Calculated properties

calcite-type AlBO3; diffusion Monte Carlo on cohesion (with LDA's fixed nodes, against r2SCAN); diffusion Monte Carlo correction to the cohesive energy -0.04 eV atom⁻¹
claudetite (As2O3) (No. 14); evGW0 from r2SCAN; lowest direct quasiparticle bandgap at the evGW₀ level 6.48 eV; vs lab value: band gap 4.0 eV (monoclinic)